Calculated properties

When calcium tungstate (space group I4₁/a, tetragonal) is calculated with r²SCAN, the G is 38 GPa and the modulus of elasticity is 99 GPa. As measured, it has a shear modulus of 37.18 GPa (tetragonal, 295 K, Hill average of single-crystal elastic constants) and a Young's modulus of 96 GPa.